Computed values

Crystal, Space group, Case, Method, Result
rock-salt PbTe, Fm-3m, -, "PET-MAD, in a cluster expansion on structures that the potential relaxed and DFT didn't", fraction of antisite defects at 1000 K (ML potential cluster expansion) 0.0 %
TcOsAl2, "P4/mmm, no. 123", pair: Os Tc, "PET-MAD, in a cluster expansion on structures that the potential relaxed and DFT didn't", fraction of antisite defects at 1000 K (ML potential cluster expansion) 1.3 %; energy of ordering from the cluster expansion of a machine-learned force field 109 meV per atom